formula & system & method & remark & Cl 2p3/2 binding energy shift relative to Cl bonded to B in gas-phase BCl₃ (work function of the adsorbate-free surface added) [eV] \\
\hline
bare Ir(111) & Cl atom (in BCl2; bonded to B, and to Ir of the surface) of reacted BCl3 (split into BCl2 (on Ir) and Cl (on Ir)), coverage 0.98 per nm² & RPBE ΔSCF on r2SCAN+rVV10 geometries & not checked against measurements; other products may be lower & -2.23 \\